Crystal  Symmetry  Theory  Remark  Formation energy [eV/atom]  experiment
Sr2ZrTiO6  Pmm2  GGA-PBE  -  -3.18  -
MgZnO2  P3m1  GGA-PBE  doubtful: it includes the strain energy of another functional's geometry  -2.01  -
Ta2GaAl  Pmmm  GGA-PBEsol  -  -0.18  -
ZnPbSe2  R-3m  GGA-PBEsol  -  -0.44  -
Cu3NbSe2S2  Cmm2  MACE-MPA-0+D3(BJ) (machine-learned potential)  -  -0.52  -
K2TaNbS6  P4/mmm  GGA-PBE  doubtful: it includes the strain energy of another functional's geometry  -0.98  -
SnSi3  Cm  GGA-PBEsol  -  0.15  -
rutile SnO2  -  GGA-PBE  -  -1.50  formation enthalpy -581 kJ/mol (cassiterite, 298 K)
ScGa3B3  R3m  r²SCAN  doubtful: it includes the strain energy of another functional's geometry  0.23  -
ZnSnO2  P4mm  LDA  -  -1.45  -
TlGaSb2  P4/mmm  GGA-PBE  doubtful: it includes the strain energy of another functional's geometry  0.12  -
ZrTaC2  P4/mmm  LDA  -  -0.86  -
CrFe2Co2Ni7  P-4m2  GGA-PBEsol  -  -0.03  -
Sc2InAl2N5  C2/c  r²SCAN  -  -1.34  -
HfTiN2  P-6m2  GGA-PBE  -  -1.58  -
B-Nb2O5  C2/c  GGA-PBE  doubtful: it includes the strain energy of another functional's geometry  -2.63  Nb2O5 (phase not stated): formation enthalpy -1940 kJ/mol, or -2.872 eV/atom